DFT results

amorphous HfO2 with 6.7 OH per nm², carrying the product of O-H* + Ru(dmpd)2 → O-Ru(dmpd)* + Hdmpd, H2 adsorbed, 1.19 nm² cell / ωB97M-V//r2SCAN+rVV10 (remark: not checked against measurements; one patch of a glass that a learned potential made; the precursor's own reaction is doubtful) / energy change on adsorption of the intact molecule (negative if bound) -0.37 eV
pristine TiN(100), tricarbonyl(cycloheptatriene)molybdenum adsorbed on a full inhibitor layer of acetylacetone (enol) (bound by Hacac → C5H7O2* + ½ H2; 3.4 per nm²), 1.78 nm² supercell / r2SCAN+rVV10 (remark: not checked against measurements; its electronic state is in doubt) / energy change on adsorption of the intact molecule (negative if bound) -0.62 eV
bare W(110), tetrakis(dimethylamido)hafnium adsorbed on a full inhibitor layer of phenol (bound by phenol → C6H5O* + ½ H2; 2.7 per nm²), 1.48 nm² cell / r2SCAN+rVV10 (remark: not checked against measurements) / energy change on adsorption of the intact molecule (negative if bound) -1.03 eV